Calculated properties

amorphous In-Ga oxide (In:Ga = 1:2), In atom (bonded to 6 O; 2.71 Å from the defect) at interstitial H (charge -1; as a hydroxyl; nearest metals Ga at 2.5 Å, In at 2.7 Å, Ga at 2.8 Å, Ga at 3.0 Å and In at 3.1 Å) / r2SCAN meta-GGA (remark: such values missed their lab check, which had only other elements; a learned potential made the glass; metals trap two of the electrons, and in HSE06 such forms are almost never as stable as charge +1) / ¹¹⁵In NMR quadrupolar coupling parameter C_Q: -112 MHz / quadrupolar asymmetry parameter ηQ: 0.81